Simulation summary

When the reaction Si-O + HCl → Si-Cl + H-O of one molecule with one Si-O bond in amorphous SiO2 of low density (mean over 3 typical bonds) is calculated with r2SCAN on r2SCAN+rVV10 geometries (remark: barely checked against measurements; the glass is a bond-switching model; probably about 0.2 eV too low, to judge by coupled cluster on molecules), the energy of the activated complex relative to the free gas and the bare glass is 1.91 eV and the ΔE‡ relative to the molecule's lowest minimum beside the bond is 2.05 eV. When the reaction Ca-O + HF → Ca-F + H-O of one molecule with one Ca-O bond in glassy CaMgSi2O6 (mean over 2 typical bonds) is calculated with PBE0-D3(BJ) on r2SCAN+rVV10 geometries (remark: barely checked against measurements; a learned potential made the glass; probably about 0.2 eV too low, to judge by coupled cluster on molecules; the search is unsure in glasses with a metal; many such bonds gave no path; the molecule may have easier ways to react; at some sites the attacked bond doesn't fully break), the energy of the activated complex relative to the free gas and the bare glass is 0.28 eV.